H1 S2 Ta1 (R3m), neutral S vacancy defect (site 2 of 2), supercell of 28 atoms by r²SCAN+D3(BJ) => calculated widest DOS gap near the Fermi level EF 0.826 eV, calculated energy gap between occupied and unoccupied states 0.826 eV
As2 Ga3 P1 (Pm) by HSE06 hybrid DFT => calculated widest DOS gap near the Fermi level EF 1.802 eV, calculated energy gap between occupied and unoccupied states 1.802 eV
ilmenite NiTiO3, Cu atom occupying a Ni lattice site, dopant: Cu, 12.5% by r2SCAN meta-GGA (remark: not the ground state; doubtful) => calculated widest DOS gap near the Fermi level EF 1.423 eV, calculated energy gap between occupied and unoccupied states 0.000 eV
kieserite-type H2MnSeO5 by HSE06 hybrid DFT (remark: not the ground state) => calculated widest DOS gap near the Fermi level EF 3.680 eV, calculated energy gap between occupied and unoccupied states 3.680 eV, maximum local spin moment 4.423 Bohr magnetons